According to PET-OMAD-S (machine-learned potential), Ti2Ru3IrAl2 [P4/mmm] has an average volume per atom of 13.6 Å3/atom.
According to DFT-PBEsol, rubidium sodium zinc fluoride (RbNaZnF₆) [P312] (keeping the RbNaHgF₆ lattice) (remark: doubtful: a missing or small moment may come from starting with too little spin, or none; without LO-TO splitting) has a highest phonon wavenumber at q = 0 (without LO–TO splitting) of 452 cm^-1.
According to r2SCAN+rVV10, Ti₃Au₂NiGaAl₂ [Amm2] has an average volume per atom of 15.4 Å3/atom.
According to DFT-r2SCAN, In₂AlP₂As [P3̄m1] has an electrical resistivity at 300 K of 52.6 uOhm cm.
At the M06-HF level, CuPt-ordered GaP₀.₅As₀.₅ [R3m] (remark: doubtful: the k-points may have missed a band edge, or a crossing of bands) shows a calculated electronic band gap of 6.05 eV. Experiment gives GaP0.5As0.5 (alloy, F-43m) a band gap of 2.05 eV.
At the DFT-r2SCAN level, Mo4Pt3Cu [Cmm2] shows a dimensionless electron–phonon coupling λel-ph of 0.433 and an electron mean free path at 300 K of 5.192 nm.
According to HSE06+D3(BJ), LaY₃TeSe₃At₄ [Cm] has a heat of formation of -1.85 eV/atom.
According to rVV10, WTeCl₄ [P1̄] has an average volume per atom of 27.5 Å3/atom.
According to DFT-r2SCAN, strontium lutetium oxide (Sr₃Lu₄O₉) [R3] has a calculated electronic band gap of 3.81 eV.
According to rVV10, NiSiS₃ [C2/m] has a hole effective mass mh* harmonically averaged over directions of 1.798 m_0, a G_VRH of 14.06 GPa, an aggregate Young's modulus Y (VRH) of 36.59 GPa and a Poisson's ratio (Voigt–Reuss–Hill average) of 0.301.
According to AM05, ordered Sc₀.₂₅Ga₀.₂₅Al₀.₅N [Cm] has a calculated electronic band gap of 3.10 eV.
According to DFT-HSE06, Ta₆CN₂ [P312] has an average volume per atom of 13.3 Å3/atom.
At the AM05 level, francium calcium zinc iodide (Fr₂CaZnI₆) [P3̄m1] shows a me* of 0.49 m_0.
At the DFT-r2SCAN level, Cu2IrAg [P4/mmm] shows a D_calc of 13.16 g/cm³, a mean nearest-neighbor separation of 2.602 Å, an a-axis length of 4.390 Å, a lattice parameter c of 2.796 Å and an avg. NN distance at the Ag site (12 neighbors) of 2.718 Å.
According to ωB97X, ordered Ba₀.₅Sr₁.₅MgAs₂ [Cm] has a calculated electronic band gap of 5.62 eV.
At the DFT-PBEsol level, RuAsS [P2₁/c] (keeping the RuAsSe lattice) shows a calculated electronic band gap of 0.86 eV. When unstrained RuAsS (arsenopyrite type, P21/c) is measured, the optical gap is 1.2 eV (298 K, approximate, diffuse reflectance).
At the DFT-HSE06 level, Li₂CdGeSe₂Te₂ [Fmm2] (+2% (010) biaxial strain, out-of-plane dimension fixed) shows a mean nearest-neighbor separation of 2.538 Å, a minimum first-shell coordination distance d_min of Cd of 2.776 Å and a distance from Cd to its farthest first-shell neighbor of 2.834 Å.
At the DFT-r2SCAN level, Cd4Zn2Se5Te [Cm] shows a heat of formation of -0.74 eV/atom.
At the rVV10 level, In₂H₂IBr₃ [P3m1] shows a near-Fermi-level density of states (DOS, window half-width ≈ 0.2 eV) of 0.337 states/eV per atom.
According to HSE06+BSE, hydrophilite (CaCl₂) has a binding energy Eb of the lowest-energy direct exciton of 1.286 eV, a lowest optically allowed excitonic transition energy of 5.822 eV and a refractive index n at 589 nm with electron-hole interaction of 1.852. In the lab, it shows a refractive index of 1.605 (hydrophilite, at 589 nm).
At the DFT-r2SCAN level, MoGeO₂ [C2/m] (-3% (010) biaxial strain, out-of-plane dimension fixed) shows a near-Fermi-level density of states (DOS, window half-width ≈ 0.2 eV) of 0.310 states/eV per atom, a mean carrier speed at the Fermi energy of 6.731 10⁵ m/s, a strain energy of 26.21 meV/atom and a mean in-plane stress σ∥ (positive = tensile) of -13.59 GPa.
According to WC, iron zinc carbide (Fe₃ZnC) [Pm3̄m] has a near-Fermi-level density of states (DOS, window half-width ≈ 0.4 eV) of 0.949 states/eV per atom, a DOS spin polarization near EF of -41.59 % and a maximum site-projected spin moment of 1.573 μB.
According to PET-OMat-S (machine-learned potential), the Li-Nb-Pt-Cd compound LiNbPtCd [F4̄3m] has a heat of formation of -0.32 eV/atom.
According to SevenNet-0 (machine-learned potential), YZn₂SbO₆ [R3] has a lowest ω_opt(Γ) (< 0 if imaginary) of 82.96 cm^-1.